ordered AlSb0.5P0.5 in P3m1 / GGA-PBEsol (remark: doubtful) / linear thermal expansion coefficient perpendicular to the c axis at room temperature: 3.744 ppm/K / c-axis coefficient of thermal expansion (CTE) at room temperature: 2.008 ppm/K